Computed values

| Formula | Space group | System | Method | N(E) within ~0.4 eV of EF [states/eV per atom] |
|---|---|---|---|---|
| Sn2Ge5Si | R3m, no. 160 | - | r²SCAN | 0.053 |
| intermetallic HfNi3 | P63/mmc, no. 194 | substitutional Zr impurity at the Hf site, 1 in 6 | GGA-PBE | 0.382 |